Calculated properties

Q: What does harmonic transition-state theory on rev-vdW-DF2 give for the reaction Ru(PhEt)(chd)* + O* → Ru(cyclo[C(CHCH3)CHCHCHCHCH])(chd)* + OH* on Ru(10-11) (PhEt: ethylbenzene, chd: 1,3-cyclohexadiene) (remark: this method missed its lab check on barriers)?
A: The log₁₀(k_1/s⁻¹), forward step, per site with θ = 1 for each adsorbed reactant, T = 200 °C is -2.8, the log₁₀(k_1/s⁻¹), forward step, per site with θ = 1 for each adsorbed reactant, T = 300 °C is 0.0, the log₁₀(k_1/s⁻¹), forward step, per site with θ = 1 for each adsorbed reactant, T = 400 °C is 2.0 and the log10 of the site-normalized backward rate constant in s⁻¹ at unit coverages, 300 °C is -25.4.

Task: estimate the PBEsol result for the polar Pca2₁ phase of ZrO₂ with 3.12 cat.% Ba and 6.25 cat.% Ta (stress-free, one quasi-random Zr29Ta2BaO64 cell) (remark: not checked against measurements).
Answer: average high-frequency dielectric constant ε_∞ 5.56

Q: What does r2SCAN+rVV10 give for the reaction HfCp(NMe2)3 → C11H22HfN3* + H* (by C-H scission; HfCp(NMe2)3 = (cyclopentadienyl)tris(dimethylamido)hafnium) at a full inhibitor layer of 3-hexyne (bound by hexyne → C6H9* + ½ H2; 2.7 per nm²) on bare Cu(111) (1.48 nm² cell) (remark: an unconfirmed saddle; the inhibitors move aside, over an unknown barrier)?
A: The Bader charge of the reacting Cu atom at the transition state is 0.06 e, the Bader charge of the reacting C atom at the transition state is 0.53 e and the Bader charge of the reacting H atom at the transition state is -0.26 e.

Q: What does r2SCAN+rVV10 give for the etch step (*N)2(*NH)SiF + H2O(g) → (*N)2SiF(OH)···*NH2 (H2O adding across the Si-N back bond (to *NH); biaxially strained by +4%) on β-Si₃N₄(0001) (NH₂: 6.0 nm⁻², NH: 6.0 nm⁻²) (1.62 nm² cell) (remark: charges from the smooth valence density)?
A: The Bader charge of the reacting Si atom at the transition state is 3.13 e, the Bader charge of the reacting N atom at the transition state is -1.91 e, the Bader charge of the reacting O atom at the transition state is -1.41 e and the Bader charge of the reacting H atom at the transition state is 0.58 e.

Q: What does r2SCAN give for diffusion of oxygen-site nitrogen via oxygen vacancies in tetragonal germanium dioxide (path: the lowest for long-range travel, charge +1) (remark: not checked against measurements)?
A: The diffusion barrier is 2.58 eV.

Task: estimate the HSE06+D3(BJ)//r2SCAN+rVV10 result for Nb_2 supported on single-layer h-BN (lowest form found, unreacted with the surface) (remark: the same calculation in r2SCAN+rVV10 missed its lab check).
Answer: energy gain per atom on clustering of isolated adatoms (positive if clustering is favorable) 1.53 eV, adatom detachment energy (one atom, final state an isolated adatom) 3.05 eV and mean adsorption energy per atom relative to free atoms (positive = exothermic) 2.44 eV

Q: What does one-shot HSE06 on r2SCAN+rVV10 orbitals and geometries give for an unsupported (1̄11) nanosheet comprising 6 cationic layers of m-Hf₀.₅Zr₀.₅O₂ (P21/c) (Hf and Zr in alternate planes, bare, doped with 1 Sr for Hf and 1 O vacancy per 44 Å² cell, dopants in the outermost cation layer) (remark: the same calculation in r2SCAN+rVV10 missed its lab check)?
A: The segregation energy from the film's middle (negative if favorable) is -2.491 eV per Sr.

Q: What does ωB97M-V//ωB97X-D3(BJ) give for the gas-phase dissociation WF6(SMe2)⁺ (in loosely held pieces) → WF6⁺ + Me2S (remark: not checked against measurements)?
A: The 0 K dissociation energy is 5.46 eV.